Computed values

With r2SCAN+rVV10 on rescaled rev-vdW-DF2 geometries, we obtain for H in a subsurface interstice of ferromagnetic Co(0001) (the most weakly bound atom of an adsorbed layer of 10.5 H atoms/nm² (5 per cell), with the others left on the surface, most stable site 2.15 to 4.3 Å deep) (remark: the same calculation in rev-vdW-DF2 missed its lab check on pure metals) an energy relative to the H adatom of 0.61 eV.